First-principles data

Crystal; Symmetry; System; Method; Remark; Result
gas-phase ligand exchange Ni(CH2CHCH2)Cp + Zn(C2H5)2 → Ni(C2H5)Cp + Zn(CH2CHCH2)(C2H5); -; -; CCSD(T)//ωB97X-D3(BJ); "not checked against measurements; a large T1 diagnostic"; enthalpy change from reactants to products at 298 K 103.2 kJ mol⁻¹
the bcc Mo(110) / 4 atomic planes of fcc Al(111) / bcc Mo(110) junction; -; listed from the bottom up, strained by up to 2.8%, close-packed rows parallel; LAK + Landauer transport; "the same calculation in r2SCAN missed its lab check on sharp joins of pure metals; an idealized interface; a layer is distorted or partly rebuilt"; "RA product 1.47 fΩ m²; mean electron reflection probability 61.9 %; Landauer G/A 0.4218 ×10¹⁵ S/m²"
surface decomposition of Al(C2H5)Cl* to Al(C2H5)* + Cl* on the Al termination of RuAl(100); -; -; RPBE//rev-vdW-DF2; this method puts whole depositions too far uphill; reaction energy for separately adsorbed reactants and products 0.39 eV
the reaction Ru(Me-amd)* + O* → Ru* + CH3NC(CH3)(O)NCH3* on Ru(10-11); -; Me-amd: N,N'-dimethylacetamidinate; rev-vdW-DF2; this method missed its lab check; barrier height from the separately adsorbed reactants 2.28 eV
gallium mononitride; -; interstitial tungsten, ground-state configuration in each charge state; DFT (r2SCAN); not checked against measurements; "triple donor level (2+/3+) above E_v 1.16 eV; pressure derivative of the (+3/+2) level position above the valence-band maximum 9 meV/GPa; pressure coefficient of the energy separation from the (+3/+2) level up to the CBM 27 meV/GPa"
Al(CH3CH(CH2)CH3)(acac)* → Al(acac)* + CH3CH(CH2)CH3* on the Al/Co-terminated CoAl(110) surface; -; acac: acetylacetonate; optB88-vdW//rev-vdW-DF2; "this method puts whole depositions too far uphill; the program warned about an electronic state"; reaction energy for separately adsorbed reactants and products 0.31 eV
HfO2 with the monoclinic P21/c crystal structure; -; ε_xx = ε_yy = 0% referred to the polar phase's (101) plane, this phase's own lowest-energy orientation; DFT (LDA); "not checked against measurements; the monoclinic phase is strongly distorted; linear only in small fields; functionals disagree widely"; "mean static relative permittivity at constant strain 69.4; static permittivity normal to the film (at fixed strain, with its long axis at about 45° to the film's normal, its twofold axis in the film's plane and the normal within its acute angle) 48.8; lowest principal static κ at fixed strain 16.0; intermediate principal static dielectric constant at constant strain 28.2; maximum principal value of the clamped static dielectric tensor (constant strain) 163.9"
elemental silicon; Fd-3m; (111) biaxial tension, equal in-plane strains, zero out-of-plane normal stress; DFT (r2SCAN); -; "d(Si–Si) of the most stretched bond at a biaxial strain of 10% 2.538 angstrom; d(Si–Si) of the most stretched bond at a biaxial strain of 12% 2.577 angstrom; d(Si–Si) of the most stretched bond at a biaxial strain of 14% 2.616 angstrom; d(Si–Si) of the most stretched bond at a biaxial strain of 16% 2.655 angstrom; d(Si–Si) of the most stretched bond at a biaxial strain of 18% 2.696 angstrom; d(Si–Si) of the most stretched bond at a biaxial strain of 20% 2.737 angstrom"
amorphous InGaZnO4 quenched at 3 K/ps; -; O atom (bonded to 2 In and 1 Ga at 1.83 to 2.12 Å), quenched structure 7, no defects; DFT (r2SCAN); "such values missed their lab check; a learned potential made the glass"; "¹⁷O NMR quadrupolar coupling parameter C_Q 5.26 MHz; asymmetry parameter of the nuclear quadrupole interaction 0.22"
gas-phase reaction BBr3 + HI → BBr2I + HBr; -; -; ωB97X-D3(BJ); -; "reaction entropy ΔS_r (298 K, 1 bar) 9.3 J/(mol K); zero-point energy correction to the reaction enthalpy 0.9 kJ mol⁻¹"
clean (100) facet of the cubic polymorph of TaN (distorted structure); -; "Si atom (in Cl2HSi; bonded to H and 2 Cl, and to Ta of the surface) of reacted SiHCl3 (split into Cl2HSi (on Ta) and Cl (on Ta)), adsorbate coverage of 0.65 per nm²"; r²SCAN ΔSCF on r²SCAN+rVV10 geometries; "its lab check passed, but had no case like this; the thin slab distorts; the surface is metastable, as it has a lower form; the slab is probably too thin, so it may be 0.4 eV off; other products may be lower"; Si 2p3/2 XPS peak position on a Fermi-referenced binding-energy scale calibrated with one measured line 101.45 eV
alpha-Al2O3; R-3c; Ru on Al's site, in its lowest form at each charge; DFT (r2SCAN); not checked against measurements; "acceptor ionization energy (−/0) 3.68 eV; pressure derivative of the (0/-1) level position above the valence-band maximum 9 meV/GPa; pressure coefficient of the energy separation from the (0/-1) level up to the CBM 40 meV/GPa"